BiGeTe3 (space group No. 148) by r2SCAN+rVV10 => exfoliation energy 17.2 meV/Å²
Si4TeS3 (space group P-1) by r2SCAN+D4 => exfoliation energy 33.3 meV/Å², depth of a free layer's highest filled level below the vacuum's 5.399 eV, net moment of a free layer 0 μB per nm², calculated excess of a free layer's least direct gap over its band gap 0.05 eV, calculated excess of a free layer's band gap over the crystal's 1.59 eV
FeTaNb2Se10 (space group No. 6) by r2SCAN+rVV10 => exfoliation energy 22.87 meV/Å²
gadolinium(II) chloride (space group No. 194) by r2SCAN+rVV10 => exfoliation energy 13.2 meV/Å²